NaNbS₆ (#9)
functional: r2SCAN
heat capacity per unit mass at constant volume and 298 K: 0.570 kJ/(kg K)

KMgH3 (Pm-3m), electrons
functional: HSE06 + spin-orbit coupling
Seebeck coefficient at 900 K and a carrier concentration of 1e+18 cm⁻³: -503 μV/K
Seebeck coefficient at 900 K and a carrier concentration of 1e+19 cm⁻³: -307 μV/K
Seebeck coefficient at 900 K and a carrier concentration of 1e+20 cm⁻³: -131 μV/K

KFeH4P4O14 (P-1)
functional: r2SCAN+U+rVV10
heat capacity per unit mass at constant volume and 298 K: 0.752 kJ/(kg K)

Cs₂K₂TeO₅ (#136)
functional: r2SCAN
position of the strongest infrared absorption band: 661 cm-1
band strength A of the most intense IR absorption: 894 km/mol
total integrated IR intensity: 3739 km/mol
highest longitudinal-optic (LO) polar mode frequency: 712 cm-1